Calculated properties

* monoclinic (P21/c) HfO2 with La on 12.5% of the cation sites and compensating vacancies on 3.12% of the O sites, clamped to the polar phase's (001) plane at +2% biaxial strain, in its own lowest orientation, one quasi-random Hf28La4O62 cell: r²SCAN+rVV10 average Born effective charge of La 4.26 e, average Born effective charge of Hf 5.09 e, average Born effective charge of O -2.57 e